Calculated properties

GGA-PBEsol gives a PdNiF6(10-10) slab [R-3] (slab thickness = 5.7 Å) a max. atomic spin moment ms of 1.667 μ_B. r²SCAN+rVV10 predicts that substitutional Co on the Te site in hexagonal gallium(II) telluride [P63/mmc] (on 1 of 16 sublattice sites) (remark: doubtful: it includes the strain energy of another functional's geometry) has a substitutional energy of 3.78 eV. HSE predicts that Zr2TiPt2Ni [P21/m] (remark: doubtful: it includes the strain energy of another functional's geometry) has a ΔE_mix vs. P21/m Ti3Pt2Ni and P21/m Zr3Pt2Ni of 16.18 meV/atom. r²SCAN gives Ti3MoCo2Si3 [Amm2] a mean density of states in a window of roughly ±0.4 eV centred on EF of 0.530 states/eV per atom. r²SCAN predicts that a neutral Sb vacancy (7-fold site) in Ba7Sb4O [C2/m] (36-atom cell) has an average outward movement of the atoms coordinating the defect site of 0.054 angstrom and a largest atomic shift in the host crystal of 0.272 angstrom. HSE gives a Fr2Se3(110) slab [Cmc21] (slab thickness = 13.0 Å) a ⟨dNN⟩ of 2.867 angstrom, a height difference between the highest and lowest nuclei in the film of 12.16 angstrom and a shortest interatomic distance of 2.351 angstrom. DFT-LDA gives a NbAu2(001) slab [Cmcm] (slab thickness = 12.0 Å) a workfunction of 5.18 eV. PBEsol+SOC gives substitutional Sc on the Fe site in α-iron disilicide (25% Sc doping) a mean density of states in a window of roughly ±0.4 eV centred on EF of 0.614 states/eV per atom, a net spin magnetic moment per cell of 3.573 μ_B, a max. atomic spin moment ms of 1.003 μ_B and a largest absolute orbital contribution to an atom's magnetic moment of 0.011 μ_B. DFT-LDA predicts that a Sr4IrAu(101) slab [P4/mmm] (slab thickness = 4.2 Å) (remark: doubtful: it includes the strain energy of another functional's geometry) has a surface energy σ of 0.73 J/m². HSE gives a CaPdZnGa(11-20) slab [R3m] (slab thickness = 8.7 Å) a mean density of states in a window of roughly ±0.2 eV centred on EF of 0.410 states/eV per atom. r²SCAN predicts that Os substituting for Fe in B2 CoFe [Pm-3m] (1 in 16) has a lattice parameter a of 2.849 angstrom, an average nearest-neighbor distance at the 8-coordinate dopant site of 2.500 angstrom and a relative change in volume per atom of 1.119 %. HSE gives substitutional P on the S site (site 4 of 4) in Pb6S4SeTe [Cm] (on 1 of 12 sublattice sites) (remark: doubtful: it includes the strain energy of another functional's geometry) a substitutional energy of 2.30 eV. HSE gives a neutral Hg-site vacancy (site 2 of 3) in Hg3Zn3SeTe5 [Pm] (supercell size: 24 atoms) a computed largest Eg near the Fermi energy of 0.824 eV and a computed energy gap between occupied and unoccupied states of 0.000 eV. r²SCAN predicts that substitutional B on the Se site (3-fold site) in LaRh6Se8 [R-3] (on 1 of 16 sublattice sites) has a substitutional energy of 1.98 eV. HSE predicts that a Ti2Rh3(001) slab [I4/mmm] (slab thickness = 7.5 Å) has a mean density of states in a window of roughly ±0.2 eV centred on EF of 0.727 states/eV per atom. HSE predicts that TiRhSi [Pnma] has a ΔHf of -1.14 eV atom⁻¹. WC gives a pyrite-type SiN2(001) slab (slab thickness = 11.1 Å) a computed minimum direct band gap of 3.401 eV. HSE gives a Ti4AgAl5(110) slab [P4/mmm] (slab thickness = 4.0 Å) (remark: doubtful: it includes the strain energy of another functional's geometry) a surface energy σ of 1.68 J/m². HSE predicts that an YZrP2(10-10) slab [R-3m] (slab thickness = 11.0 Å) has a mean density of states in a window of roughly ±0.2 eV centred on EF of 0.412 states/eV per atom. HSE gives C substituting for Si in ZrSiO4 [I41/amd] (1 in 6) a computed largest Eg near the Fermi energy of 5.968 eV and a computed energy gap between occupied and unoccupied states of 5.968 eV. As measured, undoped ZrSiO4 (body-centred tetragonal, I41/amd) has a band gap of 6.5 eV (approximate). GGA-PBEsol predicts that the (100) surface of PtPd3 [I4/mmm] (7.8 Å film) has a mean density of states in a window of roughly ±0.2 eV centred on EF of 1.919 states/eV per atom. HSE predicts that a neutral O-site vacancy (site 1 of 2) in CuAsO4 [C2/c] (36-atom simulation cell, with respect to the elemental phases) has an energy of formation of 2.02 eV. r²SCAN gives a thin film exposing the (101) face of PtAl4Ge (ca. 14 Å thick, in the ordered crystal's own setting, outermost Al sites occupied by In) a mean density of states in a window of roughly ±0.2 eV centred on EF of 0.316 states/eV per atom. HSE gives substitutional Cd on the Mn site in orthorhombic MnAl6 (on 1 of 6 sublattice sites) a substitutional energy of 1.69 eV.